Relaxed structures from a DFT study of Si on Hf's site near the interface of amorphous HfO2 on amorphous In3GaZn2O8

They can include metastable forms and reference structures, such as a clean host or a free molecule. Learned potentials proposed many of the starting structures, and made any amorphous part.

A periodic cell (Ga10Hf39In30O160SiZn20), relaxed in r2SCAN:
260
Lattice="11 0 0 0 11 0 0 0 26.6804" pbc="T T T"
O 4.368 5.745 0.317
In 1.736 9.258 0.276
O 5.082 0.015 0.513
O 3.49 8.266 0.71
Ga 0.838 4.094 0.753
O 10.503 5.397 0.91
In 9.62 1.845 0.961
Zn 5.066 1.88 1.098
O 0.418 7.781 1.126
O 7.01 5.301 1.421
Zn 6.903 7.387 1.425
O 7.412 9.67 1.476
O 8.852 7.346 1.563
In 9.6 9.395 1.794
O 0.581 2.623 1.921
O 0.684 10.217 1.894
In 1.865 0.96 2.004
O 1.944 5.066 1.978
In 4.861 9.51 1.958
In 3.657 6.508 2.096
Zn 7.21 0.415 2.312
In 8.883 5.264 2.34
O 3.565 2.157 2.423
Ga 0.732 6.459 2.419
O 9.221 0.412 2.482
O 6.43 2.274 2.512
Zn 5.937 4.121 2.46
O 5.382 7.609 2.748
O 9.134 3.196 2.758
O 3.115 10.406 2.916
Zn 3.024 3.803 3.293
O 2.119 7.353 3.286
O 4.597 5.02 3.45
O 5.765 10.704 3.547
O 10.495 5.928 3.666
In 1.512 9.255 3.693
Zn 4.222 0.849 3.838
O 10.238 9.078 3.88
Zn 7.748 2.44 3.984
In 10.981 3.368 3.993
O 0.674 1.253 4.249
O 7.867 5.607 4.233
In 9.914 0.117 4.513
In 5.743 6.576 4.66
In 9.214 7.366 4.674
O 1.838 3.952 4.769
O 7.973 0.68 4.949
O 7.259 8.091 4.856
In 6.613 9.932 5.335
O 3.453 1.324 5.484
O 9.746 3.619 5.626
O 7.007 3.086 5.682
O 3.803 6.902 5.65
O 1.809 9.319 5.742
Ga 8.043 4.642 5.859
In 1.499 1.111 6.23
In 2.575 5.258 6.22
O 4.707 9.693 6.312
O 6.282 5.513 6.363
O 10.61 0.025 6.503
Ga 3.311 8.459 6.494
O 9.85 7.924 6.558
Ga 4.213 0.39 6.895
Zn 5.457 3.573 6.865
In 7.579 1.414 6.97
Zn 0.279 9.152 6.966
O 7.416 10.338 7.227
O 5.52 1.545 7.413
O 8.789 5.29 7.439
O 0.948 5.523 7.428
O 3.786 4.21 7.485
In 10.54 3.954 7.657
O 2.692 0.258 7.898
O 0.812 2.226 7.912
Ga 9.088 7.03 7.939
O 9.032 2.312 8.085
Zn 6.28 6.054 8.181
O 2.768 8.071 8.206
In 10.255 0.562 8.551
O 7.479 7.528 8.746
O 6.287 4.068 8.788
O 0.421 9.764 8.828
Zn 1.417 6.701 8.944
In 6.973 9.625 9.114
Zn 2.101 1.862 9.331
O 10.351 7.002 9.284
Zn 5.363 1.234 9.419
In 2.565 9.722 9.523
In 4.269 4.406 9.554
O 4.926 10.306 9.625
O 7.229 1.205 9.713
O 8.989 10.007 9.749
In 7.963 3.352 9.758
O 10.011 4.224 9.783
O 5.214 6.406 9.84
O 3.939 2.375 9.862
O 2.585 5.579 10.14
Ga 10.461 8.786 10.244
O 10.382 1.171 10.509
O 1.284 8.058 10.619
O 2.277 0.392 10.74
Ga 9.762 5.889 10.779
In 6.939 7.018 11.031
In 8.471 0.554 11.248
O 1.613 2.881 11.197
O 7.972 5.231 11.155
In 3.682 7.087 11.161
O 6.623 9.059 11.214
O 9.113 7.632 11.347
In 10.561 3.013 11.551
O 3.473 9.078 11.635
Ga 5.086 10.035 11.605
Zn 0.714 0.371 11.835
O 8.467 2.678 11.767
In 3.531 1.855 11.918
O 4.051 4.011 12.006
In 2.001 4.72 12.038
O 10.771 9.676 12.078
O 10.829 5.204 12.176
O 5.381 0.797 12.276
O 5.359 6.648 12.564
In 1.348 8.354 12.74
Zn 8.096 4.217 12.92
O 2.418 6.56 12.919
O 10.8 1.529 13.141
In 9.047 8.779 13.095
O 8.087 10.731 13.087
Ga 4.978 4.952 13.269
O 2.575 0.967 13.593
O 5.13 9.741 13.705
O 6.453 3.96 13.772
O 10.687 7.574 13.854
O 1.252 3.963 14.014
Zn 5.643 7.871 14.065
Hf 6.306 0.329 14.243
O 7.583 7.795 14.152
Hf 0.134 5.699 14.331
O 9.241 4.785 14.398
Zn 3.345 10.36 14.398
Zn 9.666 0.745 14.593
Hf 1.149 2.047 14.688
O 2.2 8.729 14.829
O 4.344 4.997 14.964
O 5.233 1.86 15.157
O 0.392 -0.001 15.365
O 8.015 0.38 15.464
Zn 8.328 6.661 15.467
O 10.36 2.437 15.616
O 4.523 7.791 15.738
Hf 5.769 3.885 15.752
O 1.8 6.309 15.77
Si 2.892 7.568 15.818
O 5.69 10.605 16.113
O 2.425 2.338 16.247
O 10.199 6.009 16.205
O 7.007 5.426 16.346
O 2.995 10.733 16.335
O 7.575 2.817 16.402
Hf 9.291 3.933 16.354
Hf 1.182 9.894 16.757
Hf 4.322 1.141 16.87
O 7.668 7.903 17.041
Hf 5.838 8.884 17.199
Hf 7.868 1.012 17.346
O 4.612 3.365 17.379
O 2.501 8.043 17.38
O 10.813 8.308 17.422
O 0.254 4.16 17.518
Hf 0.683 6.419 17.652
O 9.553 10.716 17.706
Hf 2.134 3.341 17.913
O 8.751 4.722 18.162
O 5.991 1.258 18.288
O 9.308 2.117 18.303
Hf 7.15 6.009 18.306
O 5.325 7.391 18.446
Hf 9.041 8.83 18.359
O 4.552 9.918 18.513
O 7.232 9.998 18.475
O 1.27 10.761 18.559
O 3.382 1.836 18.698
O 2.233 5.249 18.703
O 0.927 2.227 19.162
Hf 10.491 0.619 19.311
O 6.051 4.781 19.277
Hf 5.275 2.989 19.434
Hf 10.148 3.732 19.406
Hf 3.671 8.207 19.439
O 10.743 5.925 19.483
O 8.38 7.202 19.491
O 1.559 7.777 19.793
O 10.024 9.505 20.034
Hf 5.938 10.729 20.017
Hf 2.513 0.727 20.157
O 6.878 2.416 20.483
Hf 1.588 5.83 20.644
O 4.559 1.057 20.743
O 8.748 4.533 20.674
O 3.687 6.593 20.666
O 9.847 2.03 20.752
O 2.749 9.771 20.773
O 5.105 9.069 20.916
O 0.641 0.236 21.069
O 4.334 3.711 21.126
O 0.514 4.067 21.061
Hf 9.341 6.363 21.138
Hf 0.729 9.112 21.22
O 7.39 10.649 21.343
O 2.327 1.986 21.758
O 0.143 7.01 21.885
Hf 7.569 3.477 21.955
Hf 0.337 2.214 22.124
O 8.074 7.622 22.089
Hf 4.451 5.507 22.223
O 6.466 5.197 22.364
O 2.308 5.668 22.54
Hf 3.936 9.164 22.623
Hf 4.198 2.178 22.664
Hf 8.249 9.535 22.659
O 2 8.589 22.842
O 10.26 9.409 22.82
O 4.207 0.067 23.128
O 8.907 5.37 23.056
O 6.242 2.375 23.227
O 8.953 2.63 23.286
O 4.847 7.384 23.272
O 4.076 4.069 23.624
O 0.619 0.709 23.748
O 0.475 3.3 23.848
Hf 7.297 6.59 23.791
Hf 1.379 6.883 23.83
O 8.641 10.935 24.24
O 7.307 8.657 24.256
O 3.249 1.875 24.583
Hf 9.74 4.241 24.566
Hf 7.558 1.717 24.671
Hf 10.528 10.272 24.709
O 6.153 0.208 24.916
O 10.967 5.929 24.918
O 3.792 9.216 24.854
O 5.792 5.799 24.987
O 2.832 6.313 25.049
O 0.607 8.524 25.248
Hf 4.146 0.144 25.275
Hf 1.194 1.911 25.295
O 8.058 3.519 25.492
O 8.448 6.244 25.466
Hf 3.871 4.312 25.598
Hf 4.519 7.384 25.583
Hf 7.293 9.907 26.076
O 10.859 0.582 26.223
O 10.608 3.131 26.208
O 9.3 9.163 26.218
O 2.183 3.526 26.303
Zn 6.762 4.681 26.304
O 5.303 3.15 26.363
Hf 10.049 7.128 26.36
O 2.397 0.32 26.511
O 6.069 8.292 26.549
O 7.95 0.968 26.626

A periodic cell (Ga10Hf39In30O160SiZn20), relaxed in r2SCAN:
260
Lattice="11 0 0 0 11 0 0 0 26.6804" pbc="T T T"
O 4.357 5.741 0.321
In 1.721 9.251 0.265
O 5.072 0.007 0.507
Ga 0.832 4.082 0.744
O 3.473 8.263 0.721
O 10.506 5.397 0.915
In 9.622 1.831 0.951
Zn 5.07 1.873 1.075
O 0.395 7.79 1.128
O 7.008 5.292 1.42
Zn 6.898 7.381 1.415
O 7.413 9.662 1.476
O 8.845 7.34 1.579
In 9.609 9.387 1.795
O 0.582 2.61 1.917
O 0.699 10.213 1.91
In 1.882 0.952 1.977
O 1.939 5.051 1.982
In 4.866 9.502 1.953
In 3.658 6.504 2.099
Zn 7.217 0.414 2.287
In 8.882 5.261 2.341
O 3.571 2.158 2.414
Zn 5.922 4.112 2.444
Ga 0.729 6.455 2.405
O 9.232 0.404 2.483
O 6.423 2.267 2.51
O 9.14 3.195 2.768
O 5.385 7.603 2.76
O 3.129 10.408 2.933
Zn 3.022 3.799 3.29
O 2.117 7.339 3.289
O 4.599 5.015 3.46
O 5.782 10.701 3.548
O 10.507 5.917 3.669
In 1.542 9.246 3.713
Zn 4.244 0.858 3.825
O 10.261 9.081 3.894
Zn 7.747 2.427 3.97
In 10.99 3.381 3.987
O 7.889 5.612 4.242
O 0.685 1.273 4.272
In 9.946 0.118 4.521
In 5.766 6.566 4.661
In 9.238 7.367 4.68
O 1.858 3.929 4.796
O 8.006 0.68 4.949
O 7.279 8.083 4.888
In 6.635 9.934 5.328
O 3.496 1.339 5.484
O 7.048 3.083 5.683
O 9.789 3.643 5.65
O 3.838 6.889 5.694
O 1.851 9.262 5.775
Ga 8.085 4.639 5.859
In 1.536 1.177 6.235
In 2.61 5.24 6.232
O 4.741 9.694 6.342
O 6.311 5.489 6.362
O 10.665 0.034 6.53
Ga 3.359 8.444 6.547
O 9.901 7.925 6.564
Ga 4.255 0.404 6.893
Zn 5.495 3.574 6.878
In 7.63 1.422 6.962
Zn 0.317 9.165 6.984
O 7.464 10.347 7.213
O 5.566 1.554 7.424
O 3.819 4.204 7.518
O 8.814 5.305 7.455
O 1.011 5.512 7.483
In 10.563 3.965 7.683
O 2.728 0.298 7.889
O 0.848 2.254 7.936
Ga 9.15 7.042 7.953
O 9.07 2.312 8.104
Zn 6.374 6.043 8.165
O 2.868 8.066 8.303
In 10.309 0.559 8.578
O 6.342 4.056 8.813
O 7.54 7.544 8.755
O 0.508 9.736 8.874
Zn 1.458 6.693 8.986
In 7.036 9.669 9.104
O 10.419 7.004 9.299
Zn 5.414 1.281 9.432
Zn 2.123 1.942 9.369
In 2.649 9.811 9.504
In 4.325 4.423 9.572
O 4.968 10.351 9.61
O 7.281 1.178 9.744
O 9.064 10.015 9.742
In 8.012 3.332 9.789
O 10.041 4.227 9.823
O 5.277 6.407 9.787
O 3.982 2.408 9.904
O 2.652 5.607 10.254
Ga 10.522 8.777 10.272
O 10.417 1.203 10.527
O 2.297 0.442 10.735
O 1.348 7.961 10.742
Ga 9.81 5.89 10.806
In 7.006 7.043 10.995
In 3.748 7.222 10.985
O 1.649 2.929 11.223
O 8.007 5.242 11.197
O 6.672 9.084 11.172
In 8.534 0.542 11.286
O 9.162 7.638 11.337
In 10.596 3.025 11.621
O 3.532 9.145 11.595
Ga 5.161 10.087 11.595
Zn 0.752 0.371 11.848
O 8.481 2.683 11.817
In 3.552 1.865 11.952
O 4.074 4.029 12.085
In 2.059 4.747 12.133
O 10.805 9.674 12.067
O 10.911 5.234 12.195
O 5.435 0.857 12.259
O 5.36 6.764 12.473
In 1.373 8.376 12.809
Zn 8.048 4.219 12.953
In 9.108 8.759 13.107
O 8.115 10.684 13.101
O 10.813 1.494 13.154
Ga 4.954 5.124 13.237
O 2.615 6.575 13.259
O 2.615 0.904 13.588
O 5.223 9.778 13.651
O 6.375 4.181 13.848
O 10.716 7.516 13.844
O 1.257 3.919 14.022
Zn 5.799 7.947 14.019
O 7.679 7.676 14.095
Hf 6.329 0.393 14.236
O 9.249 4.654 14.421
Hf 0.082 5.639 14.385
Zn 3.387 10.225 14.362
Zn 9.751 0.641 14.68
Hf 1.172 1.956 14.701
O 2.326 8.565 14.704
O 4.159 5.418 14.901
Si 3.143 6.882 14.959
O 5.229 1.943 15.121
O 0.467 10.867 15.335
O 8.019 0.51 15.43
Zn 8.341 6.698 15.579
O 4.535 7.787 15.565
O 10.413 2.363 15.656
Hf 5.8 3.94 15.807
O 1.774 6.236 15.753
O 5.735 10.67 16.096
O 2.45 2.334 16.229
O 10.16 5.994 16.218
O 3.077 10.7 16.269
O 7.477 2.907 16.396
Hf 9.33 3.874 16.399
O 6.876 5.534 16.366
Hf 1.367 9.714 16.738
Hf 4.299 1.188 16.821
O 7.585 7.965 17.011
Hf 5.676 8.845 17.104
Hf 7.793 0.996 17.343
O 4.554 3.466 17.334
O 10.75 8.321 17.391
O 0.228 4.144 17.514
O 2.392 8.041 17.595
Hf 0.768 6.529 17.651
O 9.452 10.748 17.686
Hf 2.097 3.361 17.898
O 8.684 4.742 18.137
O 9.265 2.164 18.216
O 5.926 1.307 18.252
Hf 7.079 6.052 18.335
Hf 8.983 8.859 18.334
O 5.278 7.39 18.419
O 7.165 10.036 18.446
O 4.488 9.896 18.486
O 1.264 10.743 18.477
O 3.37 1.866 18.663
O 2.206 5.239 18.735
O 0.916 2.218 19.13
Hf 10.486 0.621 19.229
O 6 4.802 19.295
Hf 5.234 3.002 19.431
Hf 10.101 3.749 19.395
Hf 3.537 8.181 19.36
O 10.706 5.906 19.478
O 8.337 7.233 19.482
O 1.436 7.742 19.875
O 9.992 9.528 19.992
Hf 5.89 10.682 19.997
Hf 2.493 0.713 20.104
O 6.837 2.449 20.471
O 4.526 1.052 20.713
O 9.819 2.006 20.683
O 8.706 4.537 20.67
Hf 1.526 5.806 20.664
O 3.615 6.599 20.662
O 2.706 9.749 20.733
O 5.088 9.073 20.927
O 0.617 0.232 21.011
O 4.286 3.704 21.119
O 0.462 4.035 21.061
Hf 9.302 6.368 21.122
Hf 0.672 9.118 21.222
O 7.35 10.659 21.33
O 2.293 1.96 21.727
O 0.073 6.977 21.938
Hf 7.518 3.493 21.958
Hf 0.296 2.18 22.08
O 8.035 7.625 22.087
Hf 4.399 5.511 22.201
O 6.416 5.208 22.357
Hf 4.157 2.165 22.642
O 2.266 5.649 22.555
Hf 3.901 9.15 22.587
Hf 8.189 9.543 22.652
O 1.954 8.588 22.833
O 10.203 9.416 22.804
O 4.183 0.05 23.112
O 8.853 5.356 23.058
O 6.206 2.371 23.222
O 8.919 2.615 23.257
O 4.799 7.375 23.271
O 4.047 4.062 23.614
O 0.589 0.686 23.727
O 0.443 3.269 23.822
Hf 7.26 6.591 23.784
Hf 1.344 6.882 23.827
O 8.605 10.931 24.245
O 7.253 8.66 24.256
Hf 9.726 4.221 24.534
O 3.214 1.854 24.559
Hf 7.527 1.718 24.66
Hf 10.495 10.26 24.696
O 6.128 0.21 24.914
O 10.934 5.913 24.914
O 3.753 9.209 24.855
O 5.762 5.798 24.986
O 2.802 6.312 25.061
O 0.573 8.512 25.246
Hf 4.123 0.132 25.255
Hf 1.171 1.903 25.265
O 8.043 3.52 25.471
O 8.409 6.272 25.473
Hf 3.856 4.317 25.585
Hf 4.49 7.385 25.577
Hf 7.269 9.904 26.075
O 10.844 0.571 26.209
O 10.594 3.128 26.2
O 9.275 9.157 26.217
O 5.292 3.15 26.349
O 2.169 3.515 26.285
Zn 6.755 4.687 26.294
Hf 10.024 7.119 26.352
O 2.385 0.314 26.509
O 7.928 0.972 26.631
O 6.039 8.294 26.564

A periodic cell (Ga10Hf39In30O160SiZn20), relaxed in r2SCAN:
260
Lattice="11 0 0 0 11 0 0 0 26.6804" pbc="T T T"
O 4.388 5.723 0.33
In 1.741 9.228 0.277
O 5.071 0.004 0.525
Ga 0.857 4.063 0.746
O 3.505 8.247 0.716
O 10.521 5.371 0.921
In 9.642 1.82 0.953
Zn 5.058 1.867 1.101
O 0.429 7.76 1.127
O 7.021 5.286 1.418
Zn 6.915 7.37 1.419
O 7.423 9.648 1.469
O 8.866 7.332 1.566
In 9.612 9.381 1.794
O 0.588 2.596 1.917
O 0.694 10.198 1.9
In 1.879 0.939 1.995
O 1.956 5.047 1.972
In 4.865 9.503 1.967
In 3.661 6.498 2.097
Zn 7.214 0.411 2.271
In 8.89 5.263 2.348
O 3.566 2.145 2.434
Ga 0.739 6.436 2.418
O 9.226 0.401 2.483
O 6.439 2.276 2.492
Zn 5.929 4.123 2.457
O 5.392 7.603 2.748
O 9.143 3.195 2.759
O 3.118 10.39 2.935
Zn 3.026 3.791 3.302
O 2.121 7.332 3.299
O 4.595 5.02 3.463
O 5.774 10.712 3.541
O 10.498 5.934 3.676
In 1.514 9.238 3.708
Zn 4.218 0.836 3.854
O 10.242 9.087 3.888
Zn 7.742 2.438 3.965
In 10.968 3.371 3.995
O 7.868 5.647 4.228
O 0.665 1.276 4.27
In 9.917 0.125 4.525
In 5.736 6.607 4.662
In 9.215 7.384 4.687
O 1.823 3.966 4.765
O 7.256 8.117 4.893
O 7.98 0.708 4.957
In 6.612 9.966 5.342
O 3.452 1.346 5.489
O 6.997 3.124 5.649
O 9.741 3.666 5.635
O 3.796 6.951 5.677
Ga 8.042 4.674 5.845
O 1.799 9.335 5.759
In 2.522 5.323 6.181
In 1.494 1.186 6.251
O 4.705 9.739 6.343
O 6.266 5.537 6.354
O 10.61 0.078 6.527
Ga 3.306 8.507 6.529
O 9.851 7.987 6.564
Zn 5.435 3.631 6.811
Ga 4.211 0.439 6.923
In 7.562 1.48 6.966
Zn 0.276 9.216 6.996
O 7.399 10.409 7.23
O 5.5 1.63 7.42
O 3.74 4.236 7.415
O 8.771 5.365 7.421
O 0.923 5.58 7.433
In 10.503 4.013 7.675
O 2.68 0.34 7.916
O 0.79 2.299 7.931
Ga 9.08 7.099 7.941
O 9.004 2.383 8.089
Zn 6.31 6.111 8.169
O 2.737 8.146 8.246
In 10.227 0.635 8.565
O 7.461 7.59 8.737
O 6.258 4.153 8.767
Zn 1.365 6.779 8.944
O 0.4 9.83 8.871
In 6.945 9.677 9.1
O 10.326 7.07 9.303
Zn 5.323 1.38 9.43
Zn 2.059 1.997 9.383
In 4.224 4.534 9.439
In 2.536 9.828 9.54
O 4.941 10.447 9.581
O 7.193 1.354 9.736
O 8.947 10.092 9.742
In 7.909 3.431 9.789
O 9.922 4.306 9.808
O 5.167 6.488 9.83
O 3.921 2.545 9.94
O 2.553 5.639 10.119
Ga 10.427 8.854 10.274
O 10.306 1.275 10.522
O 1.245 8.097 10.698
O 2.25 0.509 10.751
Ga 9.683 5.966 10.807
In 6.853 7.086 11.057
In 3.599 7.196 11.123
In 8.413 0.639 11.244
O 1.523 2.98 11.168
O 7.879 5.304 11.196
O 6.571 9.127 11.193
O 9.036 7.701 11.335
O 3.472 9.196 11.528
In 10.476 3.099 11.604
Ga 5.062 10.16 11.553
Zn 0.668 0.437 11.811
O 8.377 2.776 11.873
In 3.498 1.98 11.974
In 1.899 4.821 12.001
O 10.696 9.752 12.064
O 10.749 5.279 12.197
O 5.369 0.911 12.255
O 3.871 4.083 12.338
O 5.237 6.773 12.598
In 1.29 8.424 12.824
O 2.45 6.619 12.925
Zn 7.883 4.327 12.973
O 10.79 1.588 13.132
In 8.996 8.855 13.078
O 8.011 10.787 13.055
Ga 4.675 5.234 13.479
O 2.555 1.076 13.608
O 5.066 9.86 13.655
O 6.215 4.326 13.932
O 10.578 7.61 13.861
O 1.202 4.058 13.999
Zn 5.614 8.049 14.027
O 7.525 7.891 14.131
Hf 6.296 0.383 14.209
Zn 3.274 10.385 14.344
O 9.087 4.935 14.432
Hf 0.067 5.765 14.371
Zn 9.634 0.916 14.569
Hf 1.147 2.152 14.678
O 1.929 9.042 14.712
O 5.271 1.935 15.136
O 0.342 0.235 15.44
O 8.024 0.471 15.429
O 4.192 5.436 15.359
Zn 8.246 6.67 15.387
O 10.311 2.602 15.53
O 1.766 6.301 15.71
O 4.562 7.908 15.72
Hf 5.869 3.865 15.877
Si 3.366 6.76 15.996
O 5.751 10.633 16.098
O 2.467 2.366 16.205
O 10.24 5.986 16.267
O 3.045 10.733 16.339
O 7.531 2.85 16.441
Hf 9.281 4.024 16.393
O 7.044 5.434 16.417
Hf 1.199 9.906 16.503
Hf 4.346 1.143 16.836
O 7.746 7.898 16.999
Hf 5.891 8.885 17.171
Hf 7.885 0.942 17.352
O 4.613 3.373 17.384
O 10.994 8.276 17.387
O 0.266 4.103 17.544
O 2.913 7.289 17.525
O 9.584 10.639 17.635
Hf 0.816 6.376 17.691
Hf 2.117 3.242 17.94
O 8.76 4.657 18.233
O 6.001 1.226 18.268
O 9.329 2.03 18.283
Hf 9.156 8.756 18.277
Hf 7.181 6.007 18.373
O 7.293 9.987 18.448
O 5.497 7.355 18.456
O 4.589 9.807 18.505
O 1.323 10.681 18.485
O 3.419 1.763 18.666
O 2.27 5.051 18.809
O 0.947 2.131 19.166
Hf 10.553 0.509 19.255
O 6.085 4.725 19.286
Hf 5.295 2.935 19.447
Hf 10.166 3.643 19.422
Hf 3.745 8.055 19.416
O 10.787 5.843 19.501
O 8.462 7.179 19.483
O 1.602 7.657 19.728
O 10.089 9.433 19.974
Hf 5.979 10.649 20.009
Hf 2.555 0.596 20.092
O 6.907 2.365 20.471
O 4.596 0.976 20.715
O 9.898 1.915 20.732
O 8.799 4.462 20.72
Hf 1.614 5.719 20.669
O 3.739 6.497 20.682
O 2.804 9.643 20.728
O 5.182 8.999 20.931
O 0.704 0.126 21.031
O 4.378 3.643 21.15
O 0.54 3.974 21.078
Hf 9.381 6.306 21.14
Hf 0.776 9.018 21.178
O 7.441 10.611 21.322
O 2.369 1.884 21.704
O 0.179 6.952 21.883
Hf 7.567 3.421 21.958
Hf 0.388 2.109 22.09
O 8.096 7.568 22.077
Hf 4.478 5.438 22.267
O 6.492 5.147 22.375
O 2.332 5.605 22.565
Hf 3.973 9.101 22.601
Hf 8.274 9.484 22.639
Hf 4.208 2.097 22.653
O 2.028 8.529 22.822
O 10.283 9.36 22.788
O 8.938 5.347 23.077
O 4.25 10.998 23.116
O 6.251 2.31 23.226
O 8.951 2.58 23.276
O 4.867 7.331 23.28
O 4.088 3.991 23.643
O 0.657 0.639 23.731
O 0.488 3.217 23.824
Hf 7.322 6.551 23.794
Hf 1.4 6.841 23.837
O 7.332 8.615 24.244
O 8.658 10.886 24.23
Hf 9.773 4.176 24.54
O 3.251 1.79 24.561
Hf 7.573 1.671 24.667
Hf 10.55 10.221 24.684
O 3.796 9.164 24.849
O 6.17 0.159 24.928
O 10.984 5.878 24.919
O 5.803 5.752 24.985
O 2.85 6.271 25.06
O 0.627 8.477 25.239
Hf 4.161 0.085 25.274
Hf 1.213 1.861 25.281
O 8.085 3.478 25.482
O 8.449 6.229 25.485
Hf 3.893 4.286 25.611
Hf 4.538 7.349 25.586
Hf 7.328 9.861 26.063
O 10.867 0.544 26.197
O 10.636 3.102 26.201
O 9.327 9.127 26.214
O 2.208 3.474 26.302
Zn 6.799 4.648 26.301
O 5.323 3.123 26.363
Hf 10.065 7.087 26.358
O 2.407 0.277 26.514
O 6.088 8.264 26.536
O 7.972 0.931 26.625
